Calculated properties

reaction Ru(C2H5)Cp(CO)2* → Ru(C2H4)Cp(CO)2* + H* on Ru(0001) precovered with 7.5 H per nm², 1.59 nm² cell by harmonic transition-state theory on r2SCAN+rVV10//rev-vdW-DF2 (remark: the same calculation in rev-vdW-DF2 missed its lab check on clean surfaces' barriers; may be too fast, as any rise to the separated fragments isn't counted) -> log₁₀ of the forward rate constant kf (s⁻¹) at 200 °C 7.2, log₁₀ of the forward rate constant kf (s⁻¹) at 300 °C 8.2, log₁₀ of the forward rate constant kf (s⁻¹) at 400 °C 8.9, log10 of the reactive sticking coefficient at 300 °C, neglecting site blocking by the layer 0.0
reaction MoO(EtCp)* → Mo(EtCp)* + O* on Mo(110) by harmonic transition-state theory on rev-vdW-DF2 (remark: this method missed its lab check on barriers) -> log₁₀ of the forward rate constant kf (s⁻¹) at 200 °C 3.9, log₁₀ of the forward rate constant kf (s⁻¹) at 300 °C 5.6, log₁₀ of the forward rate constant kf (s⁻¹) at 400 °C 6.7, log10 of the reverse rate constant in s⁻¹ at 300 °C, per site at unit coverages 5.3
reaction Ir(hfac)(CO)2* + O* → Ir(CF3C(O)CC(CF3)O)(CO)2* + OH* on Ir(111), hfac: hexafluoroacetylacetonate by harmonic transition-state theory on rev-vdW-DF2 (remark: this method missed its lab check on barriers) -> log10 of the forward rate constant in s⁻¹ at 200 °C, per site at unit coverages -1.8, log10 of the forward rate constant in s⁻¹ at 300 °C, per site at unit coverages 0.8, log10 of the forward rate constant in s⁻¹ at 400 °C, per site at unit coverages 2.7, log10 of the reverse rate constant in s⁻¹ at 300 °C, per site at unit coverages 1.8
surface reaction CH3C(O)CHCHCHCH* + O* ⟶ CH3C(O)CHCHCHC* + OH* on the Rh(211) slab by harmonic transition-state theory on rev-vdW-DF2 (remark: this method missed its lab check on barriers) -> log10 of the forward rate constant in s⁻¹ at 200 °C, per site at unit coverages 7.6, log10 of the forward rate constant in s⁻¹ at 300 °C, per site at unit coverages 8.5, log10 of the forward rate constant in s⁻¹ at 400 °C, per site at unit coverages 9.2, log10 of the reverse rate constant in s⁻¹ at 300 °C, per site at unit coverages 1.9
the reaction Mo(N(CH3)2)(NH)* + H* → Mo(NH)* + HN(CH3)2* on Mo/N-terminated β-Mo2N(001) by harmonic transition-state theory on r2SCAN+rVV10//rev-vdW-DF2 (remark: the same calculation in rev-vdW-DF2 missed its lab check on barriers; the saddle is only one stage's, and another may be higher; a much lower path may exist; DFT didn't follow the whole path) -> log10 of the forward rate constant in s⁻¹ at 200 °C, per site at unit coverages -10.0, log10 of the forward rate constant in s⁻¹ at 300 °C, per site at unit coverages -5.9, log10 of the forward rate constant in s⁻¹ at 400 °C, per site at unit coverages -3.1